DFT results

Compound  Space group  Functional  Remark  Bulk modulus B0 [GPa]  lab value
Zn3SeTe2  #44  PBEsol  -  55  -
Fe  #225  EAM (force field)  -  101  Fe (Im-3m): bulk modulus 165 GPa
ordered Al0.5Ga0.5Sb  #115  PBE+D4  -  54  -
Sr2ZrSnO6  #123  MACE-MPA-0 (machine-learned potential)  -  145  -
Mg2Cd3ZnO6  #12  MACE-MPA-0 (machine-learned potential)  -  137  -
CaMnZn2  #129  MACE-MPA-0 (machine-learned potential)  doubtful: it relaxed to a cell whose proportions differ from the given one's by over 8%  38  -
zinc-blende InSb  F-43m  PBE  -  37  bulk modulus 47 GPa (zincblende)
Sc3Zr3FeTe2  #38  MACE-MPA-0 (machine-learned potential)  -  75  -
Zn6P3Br2Cl  P31m  PET-OMat-S+D3(BJ) (machine-learned potential)  -  35  -
Ag3In2BiO6  #12  MACE-MPA-0 (machine-learned potential)  -  92  -
Y2NiPtSb2  #115  r²SCAN+rVV10  -  105  -
CuSn4  #68  PET-OMat-S (machine-learned potential)  -  45  -